{"formula": "wurtzite zinc(II) oxide", "sg": "P6_3mc", "case": "+3% biaxial strain parallel to (0001), zero out-of-plane strain", "xc": "PET-MAD-S 1.6 (machine-learned potential)", "wavenumber of the lowest-lying optical phonon at the Brillouin zone centre (negative if imaginary) [cm-1]": 99.50}
{"formula": "RbN2", "sg": "I4/mmm", "case": "+1.5% biaxial strain in the (100) plane, other dimensions held", "xc": "DFT-r2SCAN", "wavenumber of the lowest-lying optical phonon at the Brillouin zone centre (negative if imaginary) [cm-1]": 164.0}
{"formula": "D019 trititanium aluminide", "xc": "MEAM (force field)", "wavenumber of the lowest-lying optical phonon at the Brillouin zone centre (negative if imaginary) [cm-1]": 129.8}
{"formula": "LuAgZnP2", "sg": "P3m1", "xc": "DFT-PBEsol", "wavenumber of the lowest-lying optical phonon at the Brillouin zone centre (negative if imaginary) [cm-1]": 85.27}
{"formula": "rhombohedral Ti2Hf2C3N", "sg": "R-3m", "xc": "PET-OMat-S (machine-learned potential)", "wavenumber of the lowest-lying optical phonon at the Brillouin zone centre (negative if imaginary) [cm-1]": 87.04}
{"formula": "cubic GaAgPtLi", "sg": "F-43m", "xc": "MACE-MPA-0 (machine-learned potential)", "wavenumber of the lowest-lying optical phonon at the Brillouin zone centre (negative if imaginary) [cm-1]": 113.8}
{"formula": "trigonal Ge3Si", "sg": "P-3m1", "xc": "PET-OMAD-S (machine-learned potential)", "wavenumber of the lowest-lying optical phonon at the Brillouin zone centre (negative if imaginary) [cm-1]": 51.48}
{"formula": "HfSi2", "sg": "Fddd", "xc": "DFT-PBE", "wavenumber of the lowest-lying optical phonon at the Brillouin zone centre (negative if imaginary) [cm-1]": 124.6}